Calculated properties

## lanthanum lutetium oxide (space group No. 156), biaxially strained by +0.75% in the (0001) plane
PBE+D3(BJ) results
V/N: 15 A^3/atom

## KNiF3 (space group I4/mcm)
MACE-MPA-0 (machine-learned potential) results
remark: not the ground state
V/N: 13 A^3/atom

## 2H-aluminum monophosphide, at the lattice parameters of GaP
GGA-PBE results
lowest optical-branch frequency at the BZ center (negative for an imaginary mode): 105.3 cm-1
mean electronic dielectric constant ε$_∞$: 8.213
orientationally averaged refractive index in the long-wavelength limit: 2.866
signed birefringence (n$_ε$ − n$_ω$): 0.064
measured: unstrained AlP (F-43m): electronic permittivity 7.54; unstrained AlP (zincblende, F-43m): refractive index 3 (298 K)

## LaMg$_7$ (space group No. 123)
GGA-PBEsol results
K$_0$: 37 GPa

## CsCl-type HgLa
rSCAN results
density of electronic states g(E) within roughly 0.2 eV on either side of the Fermi level: 1.377 states/eV per atom
⟨v$_F$⟩: 3.222 10⁵ m/s

## Ca2SiO4 (space group P63mc)
HSE06@PBE results
theoretical minimum direct band gap: 4.930 eV

## Pt$_3$Si$_5$Ti$_2$Zr$_2$ (space group No. 5)
PET-OMat-S (machine-learned potential) results
formation energy per atom: -0.6 eV per atom

## AlC$_2$GaHf$_4$ (space group No. 187)
GGA-PBEsol results
density of electronic states g(E) within roughly 0.2 eV on either side of the Fermi level: 0.296 states/eV per atom

## elemental manganese (space group No. 217)
GGA-PBE results
remark: doubtful
net spin moment: 0.3 μ_B/atom

## BiFeO3 (space group P4mm), -0.8% biaxial strain in the (001) plane
rev-vdW-DF2 results
net spin moment: 0.0 μ_B/atom
measured: BiFeO3 (perovskite): saturation moment per atom 0.01 μB (in a saturating field, 5 K, weak ferromagnetism of canted antiferromagnet, epitaxial film, SQUID magnetometry)

## AgCuTi$_2$ (space group No. 99), biaxially strained by -0.75% in the (001) plane
r²SCAN results
density of states at the Fermi energy: 0.580 states/eV per atom
⟨v$_F$⟩: 3.941 10⁵ m/s
energy relative to the unstrained structure: 0.763 meV atom⁻¹
mean biaxial stress (tension positive): -1.063 GPa

## Ga3AlN4 (space group P-43m)
GW (G₀W₀@PBE) results
theoretical bandgap energy: 3.7 eV
measured: Al0.25Ga0.75N (alloy): optical gap 4.2 eV (film, nanostructure, 10 K, approximate absorption edge, waveguide layer in GaN quantum dot heterostructure, photoluminescence excitation)